Simulation summary

glassy InGaZnO4, Ga atom (with a share of the trapped electrons; neighbours O at 1.85, 1.88 and 1.90 Å; nearest metal In at 2.62 Å; 1.63 Å from the defect) at an O vacancy (charge 0; the missing O was bonded to 1 In, 1 Ga and 1 Zn; nearest metals In at 1.6 Å, Ga at 1.6 Å, Zn at 2.7 Å, Zn at 3.1 Å and Ga at 3.4 Å) / r2SCAN ΔSCF (remark: not checked against measurements; a learned potential made the glass) / gallium 2p core-level binding energy minus its mean value in the film without defects -0.68 eV